Task: estimate the DFT (r2SCAN) result for MgTi$_2$NbN$_4$(100) surface (No. 65).
Answer: γ$_{surf}$ 1.27 J m⁻²

Q: What does hybrid DFT (HSE06) give for NaNbO$_2$ (No. 194)?
A: The net magnetization is 0.00 Bohr magnetons per atom.

Task: estimate the r2SCAN+D4 result for WO$_2$ (No. 194).
Answer: mass density 10.37 g/cm^3 and ΔE vs. competing phases 53 meV/atom
Measurements on WO2 (δ, P21/c) find a density of 10.82 g/cm³ (theoretical (X-ray) density).

Q: What does r2SCAN+U give for Rh$_2$WO$_6$ (No. 136)?
A: The net magnetization is 0.00 Bohr magnetons per atom.

Q: What does a thermal average over PBEsol's bands (fitted to HSE06's, with spin-orbit coupling) give for ZnBeTe$_2$ (No. 122) (carriers: holes)?
A: The valence-band conductivity effective mass based on HSE06 bands is 0.421 m₀.

Task: estimate the r2SCAN+U+rVV10 result for CaTiCl$_6$ (No. 150).
Answer: mass density 2.46 g/cm^3 and ΔE vs. competing phases 33 meV/atom

Q: What does DFT (r2SCAN) give for orthorhombic ZnSiO$_3$ pyroxene?
A: The modulus of elasticity in shear is 52 GPa and the Young modulus is 123 GPa.

Q: What does r2SCAN+U give for Mg2NiO3 (Immm) (temperature: 300, grain: 20) (remark: without scattering by spins)?
A: The lattice thermal conductivity along the most conductive direction at room temperature (BTE, r2SCAN+U) is 35.24 W/mK, the average lattice thermal conductivity of the isotopically pure crystal at room temperature (BTE, r2SCAN+U) is 34.14 W/mK, the lattice thermal conductivity along the a axis at room temperature from the Boltzmann transport equation with r2SCAN+U is 35.24 W/mK, the b-axis κ$_L$ at room temperature from the phonon BTE with r2SCAN+U is 28.22 W/mK and the phonon thermal conductivity in the c direction at room temperature from the BTE with r2SCAN+U force constants is 34.09 W/mK.

Q: What does DFT (r2SCAN) give for ZnBeS$_2$(114) surface (No. 115)?
A: The γ$_{surf}$ is 0.55 J m⁻².

Q: What does DFT (r2SCAN) give for Nb$_3$VO$_8$ (No. 115)?
A: The mass density is 5.19 g/cm^3, the atomization energy per atom is 6.63 eV/atom and the density of states at the Fermi level is 0.32 per eV per atom.

Task: estimate the phonons at Γ and the response to a field (r2SCAN+rVV10) result for ordered TlGa$_{0.5}$Al$_{0.5}$Te$_2$ (No. 121) (temperature: 600, bands: hse06, carriers: electrons, doping: 19).
Answer: ε$_s$ (AMSET input) 29.8 and effective POP energy 9 meV

Q: What does DFT (r2SCAN) give for Na$_2$Ca$_2$Bi$_3$ (No. 199)?
A: The net magnetization is 0.00 Bohr magnetons per atom.